With hybrid DFT (HSE06), we obtain for Se on Si's site near the interface of pseudomorphic Si0.75Ge0.25 on Si(001) (2.0 Å into the Si from interface 1, Si coordination 4) (remark: one site in one model; this method missed its lab check) an optical (vertical) defect level for charge +1 → 0, referenced to the valence band edge of Si0.75Ge0.25 of 0.66 eV, a reorganization energy in the final charge state, q = +1 → 0 of 0.02 eV, an optical (vertical) defect level for charge 0 → +1, referenced to the valence band edge of Si0.75Ge0.25 of 0.62 eV, a reorganization energy in the final charge state, q = 0 → +1 of 0.02 eV and a ΔQ between the relaxed geometries of charge states +1 and 0 of 0.5 amu^½ Å.